Computed values

| crystal | space group | functional | surface formation energy [J/m²] |
|---|---|---|---|
| ScPt2Si (131) | #63 | r2SCAN meta-GGA | 1.7 |